DFT results

compound	case	method	remark	result
amorphous InGaZnO4	Zn atom (bonded to 5 O; 2.98 Å from the defect) at an O vacancy holding two H (charge +2; as one H on metal and a hydroxyl; the missing O was bonded to 3 In and 1 Ga; nearest metals In at 2.1 Å, In at 2.2 Å, Ga at 2.3 Å, In at 2.4 Å and Ga at 3.4 Å)	HSE06 on r2SCAN geometries	such values missed their lab check; a learned potential made the glass	C_Q(⁶⁷Zn) -12.2 MHz
homogeneous gas-phase protolytic reaction between NiCl2 and N2H4 producing Ni(NH2NH)Cl and HCl	-	collision-limit rate theory on PW6B95-D3(BJ)//ωB97X-D3(BJ)	the same calculation in ωB97M-V missed its lab check on rates; no saddle was found, and the real rate may be far lower; a ground state's spin is unsure; the pair may be trapped as a complex	common logarithm of an upper bound on the second-order rate coefficient in cm³ molecule⁻¹ s⁻¹ at 100 °C in the infinite-pressure limit -15.7; common logarithm of an upper bound on the second-order rate coefficient in cm³ molecule⁻¹ s⁻¹ at 200 °C in the infinite-pressure limit -14.1; common logarithm of an upper bound on the second-order rate coefficient in cm³ molecule⁻¹ s⁻¹ at 300 °C in the infinite-pressure limit -13.1; common logarithm of an upper bound on the second-order rate coefficient in cm³ molecule⁻¹ s⁻¹ at 400 °C in the infinite-pressure limit -12.4
dissociative ionization of gaseous Y(SiH3)Cl2 by electron impact to give YCl2 + SiH3⁺ + 2 e⁻	-	CCSD(T)//ωB97X-D3(BJ)	not checked against measurements	0 K thermochemical threshold energy 10.56 eV
hydrogen interstitial (H_i) in a-In-Ga-Zn-O with In:Ga:Zn = 1:4:1	H bound to a pair of Ga atoms at distances of 1.60 and 1.66 Å, q = -1, no O closer to H than the one at 2.27 Å	r²SCAN	a learned potential made the glass; this method's wavenumbers just missed their lab check	highest hydrogen mode frequency, harmonic 2068 cm-1; q_Bader(H) -0.47 e
β-Ga2O3 (C2/m) with Sb on 4.17% of the Ga sites (1.6×10²¹ cm⁻³)	periodic array of neutral dopants, site beside 6 O, at the undoped r2SCAN lattice, site symmetry m, no spin-orbit coupling	TASK on r2SCAN geometries	not checked against measurements; another form is close in energy, and other methods may prefer it	conduction-band velocity normalised to the undoped value, after correction for supercell folding, at the energy to which one electron per dopant would fill the band 0.95; Bloch character of the unfolded conduction band at the filling level for one electron per dopant atom 84 %; Sb character of the CB (at E_F for 1 e⁻ per dopant) 2.7 %; contribution of the replaced host atom to the conduction band before doping, at the Fermi level for one electron per dopant 2.1 %
reaction cyclo[C(CH2CH3)(SiH3)CHCHCHCH]* → cyclo[C(CH2CH3)(SiH2)CHCHCHCH]* + H* on Ni/Si-terminated NiSi(010) (axes b < a < c)	-	harmonic transition-state theory on RPBE//rev-vdW-DF2	-	log10 of the rate constant of the forward reaction in s⁻¹ at 200 °C 12.5; log10 of the rate constant of the forward reaction in s⁻¹ at 300 °C 12.6; log10 of the rate constant of the forward reaction in s⁻¹ at 400 °C 12.7; log10 of the reverse reaction rate per site in s⁻¹ at unit coverages and 300 °C 8.5; common logarithm of the reaction probability per molecule striking the surface from the gas at 300 °C -0.2
gaseous SiMe2Cl2	name: dichlorodimethylsilane	binary-encounter-Bethe (BEB) theory on Hartree-Fock orbitals with an ωB97M-V threshold	not checked against measurements	electron-impact ionization rate constant (Maxwellian EEDF, T_e = 2 eV) 1.9e-16 m³/s; electron-impact ionization rate constant (Maxwellian EEDF, T_e = 3 eV) 2e-15 m³/s; electron-impact ionization rate constant (Maxwellian EEDF, T_e = 5 eV) 1.6e-14 m³/s; electron-impact ionization rate constant (Maxwellian EEDF, T_e = 10 eV) 9.4e-14 m³/s
bare Si(100) in the p(2×2) buckled-dimer reconstruction	C atom (bonded to F and 2 C, and to Si of the surface; one of 2 alike) of intact adsorbed hexafluorobutadiene, adsorption density 0.85 nm⁻²	r2SCAN ΔSCF on r2SCAN+rVV10 geometries	not checked against measurements	core-level C 1s binding-energy shift (relative to C bonded to 2 C and F in gaseous C4F6) -3.02 eV; initial-state part of the C 1s shift (relative to C bonded to 2 C and F in gaseous C4F6) -0.12 eV; final-state (screening) part of the C 1s shift (relative to C bonded to 2 C and F in gaseous C4F6) -2.90 eV
Ti at the (20-21)[1-210] symmetric tilt grain boundary of hcp Ru	on a Ru site at a distance of 2.2 Å from the grain boundary plane, 1 solute atom per 0.72 nm² of boundary	r²SCAN	this method missed its lab check	solute binding energy relative to a substitutional site in bulk Ru, negative if bound -0.12 eV
isolated neutral Ge–Br diatomic system	pair energy minus the sum of the isolated-atom energies, lowest state found	scalar-relativistic PBE0	not checked against measurements	interaction potential at an internuclear distance of 0.6 Å 1012.6 eV; interaction potential at an internuclear distance of 0.7 Å 567.4 eV; interaction potential at an internuclear distance of 0.8 Å 325.9 eV; interaction potential at an internuclear distance of 0.9 Å 197.7 eV; interaction potential at an internuclear distance of 1 Å 125.1 eV; interaction potential at an internuclear distance of 1.1 Å 81.08 eV
vacant O site near the boundary between non-crystalline HfO2 and non-crystalline InGa3Zn2O8	2.0 Å deep in the a-HfO2 layer measured from interface 1, bonded to 3 Hf and 1 Zn	HSE06	one site in one model; one charge is only metastable; includes a wider rearrangement of the stack; a lower structure may be missing; this method missed its lab check	E(+2/0) − E_V, with E_V of amorphous InGa3Zn2O8 4.65 eV; (+2/0) charge transition level below the CBM of amorphous InGa3Zn2O8 -1.79 eV; E(+2/0) − E_V, with E_V of amorphous HfO2 4.10 eV; (+2/0) charge transition level below the CBM of amorphous HfO2 1.45 eV
gas-phase reaction B(OiPr)3 + HF → BF(OiPr)2 + iPrOH	-	ωB97M(2)//PBE0-D3(BJ)	not checked against measurements	molar enthalpy of reaction, Δ_rH_m, at 298 K -8.6 kJ/mol
polar orthorhombic HfO2 (space group 29) with a cation-site Sn fraction of 18.8%	cell relaxed to zero stress, single Hf26Sn6O64 SQS, all units switched together via the tetragonal structure	r2SCAN+rVV10	not checked against measurements; the tetragonal structure is distorted	ferroelectric switching barrier 70.3 meV per formula unit; relative energy of the reversed state (initial state = 0, dopants not redistributed) 1.0 meV per formula unit; P_sp (half the switching charge along c) 48.4 μC/cm2
YF3(010) surface	ligand transfer F* + Hacac → acac* + HF, which hands acac to a top Y atom (originally bonded to 8 F), simulation cell with a 1.66 nm² cross-section parallel to the surface	rev-vdW-DF2//r2SCAN+rVV10	not checked against measurements	pre-reaction adsorption energy, negative for a bound state -1.08 eV; energy of reaction between the separated reactants and the separated products 0.06 eV; energy change from the separated reactants to the products as adsorbed, desorption not included -0.75 eV; desorption energy of the volatile product 0.81 eV
isolated neutral Ba–Re diatomic system	lowest state found, repulsive part of V(R), classical collision of moving Re with stationary Ba, lab-frame projectile energy	scalar-relativistic r2SCAN	not checked against measurements	S_n at 236 eV 650 eV Å²; S_n at 707 eV 1300 eV Å²; S_n at 2356 eV 2530 eV Å²; S_n at 7068 eV 4280 eV Å²
reaction [Cu(H2O)4]⁺ + C2H4N4 ⇌ [Cu(C2H4N4)(H2O)2]⁺ + 2 H2O in water	ligand, in any protonation state: 3-amino-1,2,4-triazole	ωB97M-V/SMD//B3LYP-D4 with 12 explicit outer waters	this method missed its lab check; the method's mean absolute error on like measurements is 1.8 log units; a structure keeps a stray imaginary mode	decadic logarithm of the complexation constant at 25 °C 5.9; Δ_rG⦵(25 °C) -33.6 kJ/mol
Ge-Si bond oxidation in SiGe (modeled as a Ge(GeH3)(SiH3)(OH)-SiH3 cluster) by peracetic acid (PAA) in aqueous solution	3 additional explicit water molecules, 1 M etchant, stepwise oxidation	LC-ωPBE-D3(BJ)/SMD//B3LYP-D4	this method missed its lab check; ωB97M-V's barriers for Ge and SiGe are far above those from measured etch rates	ΔG‡(25 °C, largest rise from reactants or any earlier minimum) 89.3 kJ/mol; log₁₀(k_TST/s⁻¹) per bond (25 °C, [etchant] = 1 M) -2.8
Cr adatom on a free-standing 1H-MoTe2 monolayer with a V_Te2 column vacancy (top and bottom Te of the same column missing)	-	HSE06+rVV10 on r2SCAN+rVV10 geometries	the same calculation in r2SCAN+rVV10 missed its lab check	E_b at the lowest-energy site, relative to the free atom (positive = bound) 2.66 eV; energy at the top of the pass-through barrier, relative to the atom far from the sheet -1.54 eV; energy at the global minimum site vs. adatom on the pristine sheet -1.55 eV; energy of the penetration transition state referenced to the adatom on the pristine sheet -0.43 eV
intralayer interstitial Ti in free-standing monolayer MoS2 (2H phase)	-	HSE06	the same atoms are lower as another defect; such values missed their lab check	charge-state transition level (0/1+) referenced to the VBM 0.51 eV; charge-state transition level (0/1+) under the CBM 1.71 eV; ε(+1/0) vs. vacuum -5.87 eV; charge-state transition level (1-/0) referenced to the VBM 1.72 eV; charge-state transition level (1-/0) under the CBM 0.51 eV; ε(0/-1) vs. vacuum -4.66 eV
the gas-phase reaction VBr2 → VBr + Br	-	CCSD(T)//PBE0-D3(BJ)	the program warned about an electronic state; a large T1 diagnostic	bond dissociation enthalpy at 298 K 408.6 kJ/mol
ion-pair production in the gas phase (e + CF3OCF3 → CF3⁺ + CF3O⁻ + e)	parent molecule: bis(trifluoromethyl) ether	B2GP-PLYP-D3(BJ)//ωB97X-D3(BJ)	not checked against measurements	0 K thermochemical threshold energy 9.00 eV
gas-phase dissociative electron attachment e⁻ + GeH3(iPr) → GeH2(iPr) + H⁻	-	PBE0-D3(BJ)//ωB97X-D3(BJ)	not checked against measurements	0 K thermochemical threshold energy 2.87 eV
extra molybdenum atom in porous organosilicate glass (SiCOH) with a 2:3 methyl-to-Si ratio	averaged over cells with only the lowest-energy site of each counted	PBEsol on r2SCAN geometries	not checked against measurements; the glass is a bond-switching model	charge-state transition level (1+/2+) referenced to the VBM 1.13 eV; charge-state transition level (0/1+) referenced to the VBM 3.38 eV
gas-phase reaction BiH2Me → BiH + CH4	-	transition-state theory on CCSD(T)//PBE0-D3(BJ)	not checked against measurements; the products need a change of spin	log10 of the high-pressure-limit rate constant in s⁻¹ at 200 °C -3.3; log10 of the high-pressure-limit rate constant in s⁻¹ at 300 °C -0.3; log10 of the high-pressure-limit rate constant in s⁻¹ at 400 °C 1.8